With ωB97M-V//r2SCAN+rVV10, we obtain for trisilylamine adsorbed on hydroxylated wurtzite ZnO(0001), with 5.6 bridging OH per nm² (coverage 0.92 × 10¹⁴ cm⁻², molecular state) (remark: not checked against measurements; the slab has an unscreened polarization field; at best metastable, as a reacted form is lower in r2SCAN+rVV10; a bond of the surface opens) an adsorption energy, defined as E(adsorbate/surface) − E(surface) − E(free adsorbate) of -1.27 eV.

With r2SCAN+rVV10, we obtain for hexafluorobutadiene adsorbed on bare In0.5Ga0.5As(110) (coverage 0.69 × 10¹⁴ cm⁻², molecular state) (remark: this method missed its lab check; the alloy is an ordered stand-in) an adsorption energy, defined as E(adsorbate/surface) − E(surface) − E(free adsorbate) of -1.26 eV.

With r2SCAN+rVV10//rev-vdW-DF2, we obtain for Co(acac)3 adsorbed on Si-terminated CoSi2(111) precovered with 4.0 CH3 per nm² (1.49 nm² cell, acac: acetylacetonate) (remark: the same calculation in rev-vdW-DF2 missed its lab check on clean surfaces) an energy of adsorption (negative = exothermic) of -0.83 eV.

Calculations on CH3 adsorbed on Al-terminated Ni2Al3(10-11) with r2SCAN+rVV10//rev-vdW-DF2 (remark: the same calculation in rev-vdW-DF2 missed its lab check) yield an energy of adsorption (negative = exothermic) of -2.53 eV and an E_form using CH4 gas and H2 gas as references of -0.19 eV.

With rev-vdW-DF2//r2SCAN+rVV10, we obtain for C2H6 on aminated m-HfO2(001) (3.8 bridging NH2 and 3.8 bridging OH per nm²) (coverage 0.95 × 10¹⁴ cm⁻², molecular state) (remark: not checked against measurements; the surface is metastable, as it has a lower form) an adsorption energy, defined as E(adsorbate/surface) − E(surface) − E(free adsorbate) of -0.25 eV.

Calculations on trisilylamine adsorbed on α-cristobalite SiO2(101) with 4.9 F per nm² (coverage 0.61 × 10¹⁴ cm⁻², molecular state) with RPBE-D3//r2SCAN+rVV10 (remark: not checked against measurements) yield an adsorption energy, defined as E(adsorbate/surface) − E(surface) − E(free adsorbate) of -0.38 eV.

With HSE06-D3//r2SCAN+rVV10, we obtain for RuO4 on the Ge(100)-(2×1):Cl surface, one Cl on every dimer atom (coverage 0.78 × 10¹⁴ cm⁻², molecular state) (remark: not checked against measurements; at best metastable, as a reacted form is lower in r2SCAN+rVV10; a bond of the surface opens) an adsorption energy, defined as E(adsorbate/surface) − E(surface) − E(free adsorbate) of -1.40 eV.

With HSE06-D3//r2SCAN+rVV10, we obtain for Ti(OiPr)4 adsorbed on bare Cu2O(111) (coverage 0.81 × 10¹⁴ cm⁻², molecular state) (remark: not checked against measurements) an adsorption energy, defined as E(adsorbate/surface) − E(surface) − E(free adsorbate) of -3.78 eV.

With RPBE//rev-vdW-DF2, we obtain for HCOOH adsorbed on C6H6-precovered Mo(110) with 1.7 C6H6 per nm² (supercell area of 1.75 nm²) (remark: the same calculation in rev-vdW-DF2 missed its lab check on clean surfaces) an energy of adsorption (negative = exothermic) of -0.55 eV.

With optB88-vdW//rev-vdW-DF2, we obtain for CH3 on the hfac-covered Rh(211) surface (1.7 hfac nm⁻²) (1.78 nm² cell, hfac: hexafluoroacetylacetonate) (remark: the same calculation in rev-vdW-DF2 missed its lab check on clean surfaces; the layer has a lower arrangement that the search missed; the search may have missed a lower arrangement of the layer) an energy of adsorption (negative = exothermic) of -2.42 eV.

Calculations on O3 on Ir(211) in the presence of preadsorbed Cp (1.6 × 10¹⁴ cm⁻²) (supercell area of 1.82 nm²) with rev-vdW-DF2 (remark: this method missed its lab check on clean surfaces; includes a transfer of charge that depends on the cell, and is probably overstated; an adsorbed state may be short-lived; only a state on top of the layer, and a chemisorbed one may have been missed; it may split as it lands) yield an energy of adsorption (negative = exothermic) of -0.77 eV.

Calculations on octafluorocyclobutane adsorbed on bare Pd(111) (coverage 0.95 per nm², intact) with rev-vdW-DF2 (remark: the same calculation in r2SCAN+rVV10 missed its lab check) yield an adsorption energy, defined as E(adsorbate/surface) − E(surface) − E(free adsorbate) of -0.29 eV.